Computed values

Compound & Space group & Case & lab value & Theory & Remark & Result \\
\hline
vacancy of Pd in free-standing monolayer PdS2 (pentagonal) & - & - & - & DFT-HSE06 & such values missed their lab check & transition level above valence band (-1/-2) 2.42 eV; transition level below conduction band (-1/-2) -0.24 eV; transition level relative to the vacuum level (-1/-2) -3.78 eV \\
4H-SiC & P63mc & interstitial B, net spin 1 μB at charge 0 and 0 μB at charge -1 & - & DFT-HSE06 & one charge is never the lowest (negative U) & transition level above valence band (0/-1) 2.26 eV; transition level below conduction band (0/-1) 0.88 eV \\
wurtzite AlN & P63mc & Ni on Al's site & - & DD-RSH-CAM & less sure for a partly filled d or f shell; this method missed its lab check & transition level above valence band (+1/0) 0.47 eV; transition level below conduction band (+1/0) 5.92 eV; transition level above valence band (0/-1) 2.35 eV; transition level below conduction band (0/-1) 4.05 eV \\
diamond cubic Si & Fd-3m & interstitial Mn, net spin 5 μB at charge +2 and 4 μB at charge +1 & Si (Fd-3m): defect level above the valence band 0.25 eV (for Mn, double donor (+/++), interstitial), defect level above the valence band 0.25 eV (for Mn, double donor +/++, interstitial) & HISS & this method missed its lab check & transition level above valence band (+2/+1) 0.61 eV; transition level below conduction band (+2/+1) 0.81 eV \\